With LC-ωPBE-D3(BJ)/SMD//B3LYP-D4 with no outer waters, we obtain for the aqueous conversion of [Sc(C4H3O6)(H2O)4] (distorted capped trigonal prismatic, singlet, ligand bound by 1 alcohol O and 2 carboxyl O, protonated at alcohol O) to [Sc(C4H4O6)(OH)(H2O)2] (octahedral, singlet, ligand bound by 1 alcohol OH and 2 carboxyl O, protonated at alcohol O and coordinated alcohol O) (balanced by liquid water; ligand, in any protonation state: L-tartrate) (remark: not checked against measurements) a standard ΔG at 25 °C of -6.0 kJ/mol.
With DD-r²SCAN, we obtain for a Mo substitutional on Ga in ZB GaAs (lowest-energy structure taken separately for each charge) (remark: the spin is unsure) a (0/1−) level relative to the valence band maximum of 1.25 eV, a ∂(ε(0/-1) − E_VBM)/∂P of -3 meV/GPa and a linear pressure coefficient of E_CBM − ε(0/-1) of 117 meV/GPa. In experiments on GaAs (F-43m), the defect level below the conduction band is 0.806 eV (for Mo, acceptor, substitutional, Ga site uncertain, luminescence).